Calculated properties

an O vacancy with added 2 F near the interface of amorphous Al2O3 on SnO(001) (2.7 Å into the SnO from interface 1) was studied in HISS (remark: one site in one model; includes a wider rearrangement of the stack; a lower state of another sort isn't counted; its depth differs with its charge; not checked against measurements), where its passivation reaction energy (negative if exothermic) exchanging atoms with F2 molecules (Fermi level at mid-gap of SnO) equals -6.90 eV and its passivation reaction energy (negative if exothermic) from 2 HF, releasing H2 (Fermi level at mid-gap of SnO) equals -0.82 eV. Within HSE, an F-treated OSi2≡Si dangling bond near the interface of the Hf0.5Zr0.5O2/SiO2 bilayer on Si(001) (0.5 Å into the Si from interface 4, the lower (001) face of Si against SiO2) (remark: one site in one model; the site was built around H, so may be tight; a lower structure may be missing; not checked against measurements) is found to have a passivation reaction energy (negative if exothermic) exchanging atoms with F2 molecules (Fermi level at mid-gap of Si) of -5.45 eV and a passivation reaction energy (negative if exothermic) from HF, releasing 1/2 H2 (Fermi level at mid-gap of Si) of -2.54 eV. a Si dangling bond (backed by three Si) with added F near the interface of SiO2 on Si0.75Ge0.25(001) strained to Si (0.8 Å into the Si0.75Ge0.25 from interface 2) was studied in HISS (remark: one site in one model; the site was built around H, so may be tight; a lower structure may be missing; not checked against measurements), where its passivation reaction energy (negative if exothermic) exchanging atoms with F2 molecules (Fermi level at mid-gap of Si0.75Ge0.25) equals -4.97 eV and its passivation reaction energy (negative if exothermic) from HF, releasing 1/2 H2 (Fermi level at mid-gap of Si0.75Ge0.25) equals -1.93 eV. Within HSE, an O vacancy with added F near the interface of Al-doped HfO2/SiO2 on Si(001) (0.5 Å into the amorphous SiO2 from interface 2, the first interface of SiO2 with HfO2) (remark: one site in one model; the passivant doesn't stay bonded at the defect; not checked against measurements) is found to have a passivation reaction energy (negative if exothermic) exchanging atoms with F2 molecules (Fermi level at mid-gap of Si) of -4.38 eV and a passivation reaction energy (negative if exothermic) from HF, releasing 1/2 H2 (Fermi level at mid-gap of Si) of -1.47 eV. Within r²SCAN, V_O + F near the interface of amorphous Al2O3 on beta-Ga2O3(-201) (6.0 Å into the β-Ga2O3 from interface 1) (remark: one site in one model; not checked against measurements) is found to have a passivation reaction energy (negative if exothermic) exchanging atoms with F2 molecules (Fermi level at mid-gap of β-Ga2O3) of -4.61 eV and a passivation reaction energy (negative if exothermic) from HF, releasing 1/2 H2 (Fermi level at mid-gap of β-Ga2O3) of -1.80 eV. Within HSE, an O vacancy with added F near the interface of SiO2 on the polar faces of 4H-SiC (model 3) (0.8 Å into the amorphous SiO2 from interface 1, the Si face, (0001), of 4H-SiC against SiO2) (remark: one site in one model; the passivant doesn't stay bonded at the defect; not checked against measurements) is found to have a passivation reaction energy (negative if exothermic) exchanging atoms with F2 molecules (Fermi level at mid-gap of 4H-SiC) of -3.51 eV and a passivation reaction energy (negative if exothermic) from HF, releasing 1/2 H2 (Fermi level at mid-gap of 4H-SiC) of -0.60 eV. Within r²SCAN, near-interfacial V_O defect with one F atom added, a-HfO2 on a-SiO2 (5.5 Å into the amorphous HfO2 from interface 1) (remark: one site in one model; a lower structure may be missing; not checked against measurements) is found to have a passivation reaction energy (negative if exothermic) exchanging atoms with F2 molecules (Fermi level at mid-gap of amorphous HfO2) of -5.52 eV and a passivation reaction energy (negative if exothermic) from HF, releasing 1/2 H2 (Fermi level at mid-gap of amorphous HfO2) of -2.70 eV.